Computed values

r2SCAN+rVV10 predicts that a 4-atom manganese nucleus on the clean ZrN(100) surface (lowest flat-lying form) has a shortest Mn-Mn distance in the cluster of 2.82 angstrom, a nearest-neighbour distance to surface N of 2.10 angstrom, a net atomic charge summed over the cluster, Bader method of -0.03 e, a total Hirshfeld spin moment of the cluster of 0.0 Bohr magnetons and a cluster–support adhesion energy, E_adh (gas-phase cluster fixed in the adsorbed geometry as reference, positive for binding) of 8.04 eV.
HSE06 predicts that the Sc_Hf-Sc_Hf complex in monoclinic hafnium dioxide (P21/c, no. 14) (charge -1, spin 1/2, about C1 symmetry, nucleus: O with 2 Hf at 2.01 to 2.03 Å and 1 Sc at 2.15 Å, 2.77 Å from the atom with the most spin) (remark: this charge is never the stable one) has a Fermi contact hyperfine coupling a_iso of ¹⁷O of -2.63 MHz, a ¹⁷O dipolar hyperfine coupling T (A∥ = a_iso + 2T) of -3.70 MHz, a ¹⁷O quadrupole coupling constant of 0.71 MHz, an EFG asymmetry parameter η of 0.66, an atomic spin population (Voronoi partitioning) of 0.019 electrons and a p contribution to the site's PAW-sphere spin magnetisation of 0.018 electrons.
r2SCAN gives an In atom (bonded to 5 O; 3.75 Å from the defect) at an O vacancy holding one H (charge -1; as H on metal; the missing O was bonded to 3 In and 1 Ga; nearest metals Ga at 1.8 Å, In at 2.2 Å, In at 2.4 Å, In at 2.7 Å and Ga at 2.8 Å) in amorphous In-Ga oxide (In:Ga = 1:2) (remark: not checked against measurements; a learned potential made the glass; metals trap two of the electrons, and in HSE06 such forms are almost never as stable as charge +1; includes a lasting rearrangement of the glass; without the cell's charged background, about 0.2 eV higher per unit of positive charge; with the core hole its sign may differ) a ΔEB(In 1s, initial state) with respect to the pristine-film In average of 0.20 eV and a ΔEB(In 1s, initial state) with respect to the same site in the defect-free cell of 0.13 eV.
HSE06 ΔSCF on r2SCAN+rVV10 geometries predicts that a Mo atom (bonded to 2 O and 2 Cl) of intact adsorbed MoO2Cl2 on Si(100)-p(2×2) (clean, buckled dimers) (coverage 0.85 per nm²) (remark: its lab check passed, but had no case like this; its calibration, in a metal, may not carry over; at best metastable, as a reacted form is lower; less sure, as electrons probably drifted into a level that the hole pulls down; about the mean of a spin-split line; less sure for a transition metal in a compound) has a Mo 3d5/2 binding energy (referenced to the vacuum level of the adsorbate-free surface, calibrated to one measured line) of 235.00 eV.
DD-r2SCAN predicts that a Mg_Ti center in anatase (titanium(IV) oxide) (net spin 1 μB at charge +1 and 0 μB at charge 0) (remark: the same atoms are lower as another defect; such values missed their lab check) has an Eem for electron capture at q = +1 (vertical, if radiative) of 1.38 eV.
optB88-vdW//rev-vdW-DF2 gives the reaction SiI2CH3* → SiICH3* + I* on Si-terminated C49-TiSi2(021) (axes a < c < b) (remark: not checked against measurements) a ΔE_rxn (species adsorbed separately) of -0.67 eV.
r2SCAN+rVV10 predicts that the etch step (*Ge)(*GeH)2Ge(CH3) + H2O(g) → (*Ge)(*GeH)Ge(CH3)(OH) + *GeH2 (H2O breaking the Ge-Ge chain bond) on Ge(110):H (1 H per top Ge) (1.36 nm² cell) has a zero-point energy correction to the adsorption energy prior to reaction of 0.02 eV and a ΔE_ZPE for forming the product from the separated reactants of 0.01 eV.
RPBE on rescaled rev-vdW-DF2 geometries predicts that substitutional Hf on one Al site 2.9 Å below the Al-terminated NiAl(100) surface (remark: the same calculation in rev-vdW-DF2 missed its lab check on pure metals; the clean slab may be magnetic) has a substitution energy E_sub (Hf on the Al site, elemental solid reference states) of 0.62 eV.
harmonic transition-state theory on optB88-vdW//rev-vdW-DF2 gives SiBr2* scission to SiBr* + Br* on Si-terminated ZrSi2 (021) (axis convention c < a < b) (remark: the same calculation in rev-vdW-DF2 missed its lab check on barriers) a 200 °C forward rate constant, log10(k/s⁻¹) of 10.4, a 300 °C forward rate constant, log10(k/s⁻¹) of 10.8, a 400 °C forward rate constant, log10(k/s⁻¹) of 11.0, a log10 of the reverse rate constant in s⁻¹ at 300 °C, per site at unit coverages of 3.2 and a log10 of the fraction of gas-phase collisions with the surface that lead to reaction at 300 °C of 0.0.
HSE06 predicts that an O vacancy near the interfaces of Al2O3 over SiO2 on Si(001) (2.2 Å into the amorphous SiO2 from interface 3, the second interface of SiO2 with Al2O3, at a site bonded to 1 Al + 1 Si) (remark: one site in one model; one charge is only metastable; this method missed its lab check) has a +1/0 CTL with respect to the VBM of Si of -1.32 eV, an EC − Et (+1/0, Si) of 2.44 eV, an Et − Ev (+1/0), a-Al2O3 of 1.85 eV, an E_CBM(a-Al2O3) − ε(+1/0) of 3.59 eV, an Et − Ev (+1/0), a-SiO2 of 2.33 eV and an E_CBM(a-SiO2) − ε(+1/0) of 5.14 eV.
r2SCAN gives an O atom (bonded to 1 In and 3 Zn; 2.92 Å from the defect) at an O vacancy holding two H (charge 0; as two H on metals; the missing O was bonded to 2 In and 2 Zn; nearest metals Zn at 1.9 Å, In at 2.2 Å, In at 2.5 Å, Zn at 2.7 Å and Zn at 3.6 Å) in a-InZnO (In:Zn = 1:5) (remark: not checked against measurements; a learned potential made the glass; with the core hole its sign may differ) a ΔEB(O 1s, initial state) with respect to the pristine-film O average of 0.00 eV and a ΔEB(O 1s, initial state) with respect to the same site in the defect-free cell of 0.22 eV.
harmonic transition-state theory on RPBE//rev-vdW-DF2 predicts that HCOOH* → COOH* + H* on Ru(0001) already carrying 2.9 × 10¹⁴ CH2CHCH2/cm² (1.02 nm² cell) (remark: any barrier to entering the layer is left out) has a log10 of the reactive sticking probability at 300 °C, assuming no blocking by the layer of -11.7.
r2SCAN predicts that an O atom (neighbours Zn at 1.95 Å (which has 4 O), Zn at 1.98 Å (4 O), In at 2.13 Å (5 O), Zn at 2.21 Å (4 O); 2.35 Å from the defect) at an O vacancy (charge +2; the missing O was bonded to 2 In and 2 Zn; nearest metals In at 2.2 Å, Zn at 2.5 Å, Zn at 2.5 Å, Zn at 2.9 Å and Zn at 3.2 Å) in amorphous In-Ga-Zn oxide (In:Ga:Zn = 5:1:6) (remark: not checked against measurements; a learned potential made the glass; includes a lasting rearrangement of the glass; without the cell's charged background, about 0.2 eV higher per unit of positive charge; with the core hole its sign may differ) has a ΔEB(O 1s, initial state) with respect to the pristine-film O average of 0.96 eV and a ΔEB(O 1s, initial state) with respect to the same site in the defect-free cell of 0.53 eV.
HSE06 on r2SCAN geometries predicts that an O atom (bonded to 2 In and 1 Ga at 1.86 to 2.22 Å) in amorphous In-Ga-Zn-O (In:Ga:Zn = 2:1:3) (defect-free, quenched sample 4) (remark: such values missed their lab check; a learned potential made the glass) has a C_Q (e²qQ/h) of ¹⁷O of 4.03 MHz.
r2SCAN+rVV10 predicts that the reaction O-GaCl2* + H2O → O-GaCl(OH)* + HCl (co-reactant's ligand exchange; following O-H* + GaCl3 → O-GaCl2* + HCl; the grafted Ga is bonded to one O and two OH of the surface) on hydroxylated β-Ga2O3(010) with 5.8 terminal and 5.8 bridging OH/nm² (1.37 nm² cell) (remark: this method missed its lab check on barriers; the barrier may be largely the molecule's release from another site; the saddle may be that of another motion) has a barrier height referenced to the adsorbed state of 1.27 eV, a ΔETS with reactants at infinite separation as reference of 0.32 eV and a reverse barrier height with respect to the products in their adsorbed state of 0.54 eV.
rev-vdW-DF2 gives the band of the bend of OH bonded to Si (mixed with the rock of CH3 bonded to C; rock of CH3 bonded to N; the highest in wavenumber of 3 such; 2 modes per cell) at the reacting site before the step (O)2Hf(NEtMe)2* + H2O → (O)2Hf(NEtMe)(OH)* + HNEtMe (earlier: Hf(NEtMe)4 binds at O-H and loses NEtMe as HNEtMe, then the grafted group loses NEtMe as HNEtMe to another O-H) on amorphous SiO2 with 4.1 OH/nm² (1.5 nm² cell) (remark: not checked against measurements; one small patch, and a learned potential made the glass) an integrated IR absorption intensity per cell, polarised along the surface normal of 28 km/mol.